Computed values

hydroxylated monoclinic ZrO2(-111), with 4.5 bridging OH per nm², carrying the product of O-H* + Ru(EtCp)(dmpd) → O-Ru(EtCp)* + Hdmpd, H2 adsorbed, supercell area 1.33 nm², p_gas = 10 Pa by transition-state theory on ωB97M-V//r2SCAN+rVV10 (remark: not checked against measurements; includes a rearrangement of the surface) => log10 θ_eq of the intact molecule at 250 °C, neglecting reactions -9.1
bare Co(0001), MoO2Cl2 adsorbed on a full inhibitor layer of butylphosphonic acid (bound by BuPO3H2 → PC4H10O3* + ½ H2; 5.4 per nm²), 1.47 nm² cell, gas at 10 Pa by transition-state theory on rev-vdW-DF2//r2SCAN+rVV10 (remark: not checked against measurements; with estimated vibrations) => log10 θ_eq of the intact molecule at 400 °C, neglecting reactions -10.6
Mo(110), with half a layer of O in threefold hollows (2×1), tricarbonyl(trimethylenemethane)ruthenium adsorbed on a full inhibitor layer of (dimethylamino)trimethylsilane (bound by SiMe3(NMe2) → SiC3H9* + C2H6N*; 1.1 per nm²), less one molecule per cell,, 1.82 nm² cell, gas at 10 Pa by transition-state theory on optB88-vdW//r2SCAN+rVV10 (remark: not checked against measurements; with estimated vibrations) => log10 θ_eq of the intact molecule at 250 °C, neglecting reactions -6.4
clean W(110), tris(cyclopentadienyl)lanthanum adsorbed on a full inhibitor layer of aniline (bound by aniline → C6H6N* + ½ H2; 2.7 per nm²), less one molecule per cell,, supercell area 1.48 nm², p_gas = 10 Pa by transition-state theory on optB88-vdW//r2SCAN+rVV10 (remark: not checked against measurements; with estimated vibrations) => log10 θ_eq of the intact molecule at 250 °C, neglecting reactions 0.0
w-CoO(0001) with a bridging OH density of 5.7 × 10¹⁴ cm⁻² (Co native oxide model), (cyclopentadienyl)tris(dimethylamido)hafnium adsorbed, supercell area 1.40 nm², p_gas = 10 Pa by transition-state theory on optB88-vdW//r2SCAN+rVV10 (remark: not checked against measurements; includes a rearrangement of the surface; this method nearly closes the oxide's gap) => log10 θ_eq of the intact molecule at 250 °C, neglecting reactions -4.7
clean TiN(100) surface, tricarbonyl(trimethylenemethane)ruthenium adsorbed on a full inhibitor layer of 1,2-ethanedithiol (bound by ethanedithiol → C2H5S2* + ½ H2; 3.4 per nm²), supercell area 1.78 nm², p_gas = 10 Pa by transition-state theory on r2SCAN+rVV10 (remark: not checked against measurements; its electronic state is in doubt; the reference layer relaxed to a lower form; with estimated vibrations) => log10 θ_eq of the intact molecule at 250 °C, neglecting reactions -9.5
Si(110) at 1 ML H coverage (one H on every top-layer Si), (cyclopentadienyl)tris(dimethylamido)hafnium adsorbed, supercell area 1.25 nm², p_gas = 10 Pa by transition-state theory on ωB97M-V//r2SCAN+rVV10 (remark: not checked against measurements) => log10 θ_eq of the intact molecule at 250 °C, neglecting reactions -8.8
bare noncrystalline HfO2, tricarbonyl(trimethylenemethane)ruthenium adsorbed on a full inhibitor layer of aniline (bound by aniline → C6H6N* + H*; 1.7 per nm²), supercell area 1.19 nm², p_gas = 10 Pa by transition-state theory on HSE06-D3(BJ)//r2SCAN+rVV10 (remark: not checked against measurements; one patch of a glass that a learned potential made; with estimated vibrations) => log10 θ_eq of the intact molecule at 250 °C, neglecting reactions -5.8
clean Cu(111), (cyclopentadienyl)tris(dimethylamido)hafnium adsorbed on a full inhibitor layer of thiophene (bound by thiophene → C4H3S* + ½ H2; 4.7 per nm²), supercell area 1.48 nm², p_gas = 10 Pa by transition-state theory on r2SCAN+rVV10 (remark: not checked against measurements; with estimated vibrations) => log10 θ_eq of the intact molecule at 250 °C, neglecting reactions -9.4
methylated a-SiO2 slab modeling SiOCH, bearing 2.8 Si-CH3 groups and 1.4 OH groups per nm², dimethylamine adsorbed on a full inhibitor layer of (dimethylamino)trimethylsilane (bound by SiMe3(NMe2) + H* → SiC3H9* + C2H7N; 0.7 per nm²), supercell area 1.45 nm², p_gas = 10 Pa by transition-state theory on r2SCAN+rVV10 (remark: this method missed its lab check on layers' densities and losses; one patch of a glass that a learned potential made; the slab may have a lower form) => log10 θ_eq of the intact molecule at 250 °C, neglecting reactions -8.7
a-WO3 surface (4.1 OH nm⁻²) representing the native oxide of tungsten, tetrakis(dimethylamido)hafnium adsorbed on a full inhibitor layer of butylphosphonic acid (bound by BuPO3H2 + OH* → PC4H10O3* + H2O; 1.4 per nm²), supercell area 1.46 nm², p_gas = 10 Pa by transition-state theory on rev-vdW-DF2//r2SCAN+rVV10 (remark: not checked against measurements; one patch of a glass that a learned potential made; with estimated vibrations) => log10 θ_eq of the intact molecule at 250 °C, neglecting reactions -9.1
amorphous Si3N4 with 4.3×10¹⁴ cm⁻² NH2 and 4.3×10¹⁴ cm⁻² NH, tricarbonyl(trimethylenemethane)ruthenium adsorbed on a full inhibitor layer of 1,2-ethanedithiol (bound by ethanedithiol + NH2* → C2H5S2* + NH3; 3.4 per nm²), less one molecule per cell,, supercell area 1.16 nm², p_gas = 10 Pa by transition-state theory on r2SCAN+rVV10 (remark: not checked against measurements; one patch of a glass that a learned potential made; the reference layer relaxed to a lower form; the slab has a lower form; with estimated vibrations) => log10 θ_eq of the intact molecule at 250 °C, neglecting reactions -7.1
bare β-Mo2N(001), MoO2Cl2 adsorbed, supercell area 1.44 nm², p_gas = 10 Pa by transition-state theory on r2SCAN+rVV10 (remark: not checked against measurements; r2SCAN+rVV10's magnetism here may be an artefact; the slab has a lower form) => log10 θ_eq of the intact molecule at 250 °C, neglecting reactions 0.0
clean Ru(0001), bis(cyclopentadienyl)dimethylhafnium adsorbed on a full inhibitor layer of aniline (bound by aniline → C6H6N* + ½ H2; 1.9 per nm²), less one molecule per cell,, supercell area 1.57 nm², p_gas = 10 Pa by transition-state theory on r2SCAN+rVV10 (remark: not checked against measurements; with estimated vibrations) => log10 θ_eq of the intact molecule at 250 °C, neglecting reactions 0.0
4H-SiC(0001), with one H on each top Si atom, tricarbonyl(trimethylenemethane)ruthenium adsorbed, 0.98 nm² cell, gas at 10 Pa by transition-state theory on HSE06-D3(BJ)//r2SCAN+rVV10 (remark: not checked against measurements; on the hexagonally stacked one of this polytype's two terraces) => log10 θ_eq of the intact molecule at 250 °C, neglecting reactions -9.3
non-crystalline Al2O3 with 7.2 surface OH groups per square nanometer, WOCl4 adsorbed on a full inhibitor layer of (dimethylamino)trimethylsilane (bound by SiMe3(NMe2) + H* → SiC3H9* + C2H7N; 2.7 per nm²), supercell area 1.11 nm², p_gas = 10 Pa by transition-state theory on optB88-vdW//r2SCAN+rVV10 (remark: not checked against measurements; one patch of a glass that a learned potential made; the slab has a lower form; with estimated vibrations) => log10 θ_eq of the intact molecule at 400 °C, neglecting reactions -7.2